First-principles data

intermetallic Sc2ZrTiIn2 in P-3m1, trigonal by HSE06 (remark: doubtful: the reference from which the result counts may be unsound) → excess enthalpy over a mechanical mixture of P63/mmc ScZrIn and P63/mmc ScTiIn -36.74 meV per atom